GeBiSbS4 (I-4m2) by GGA-PBEsol => density 5.452 g/cm³, mean distance to the nearest neighbour 2.705 Å, lattice constant a 5.486 Å, lattice constant c 10.76 Å, mean distance from the S site to its first shell of neighbours 2.735 Å